Simulation summary

Formula & Symmetry & System & Theory & Result \\
\hline
Al7ScN8 & Cm & Ir at the Al position, ordered-alloy cell, site 2a, N coordination number 4, mean interatomic distance to these N atoms 1.91 Å & DFT-HSE06 & distance between Ir and its nearest neighbor N in the -1 charge state 2.08 Å; distance of the Ir atom from the lattice site, charge -1 0.40 Å; distance between Ir and its nearest neighbor N in the -2 charge state 2.06 Å; distance of the Ir atom from the lattice site, charge -2 0.45 Å; distance between Ir and its nearest neighbor N in the -3 charge state 2.03 Å; distance of the Ir atom from the lattice site, charge -3 0.58 Å \\
InAl7N8 & Cm & Ir on In's site, an ordered alloy & DFT-HSE06 & distance between Ir and its nearest neighbor N in the -1 charge state 2.07 Å; distance of the Ir atom from the lattice site, charge -1 0.18 Å; distance between Ir and its nearest neighbor N in the -2 charge state 2.01 Å; distance of the Ir atom from the lattice site, charge -2 0.47 Å \\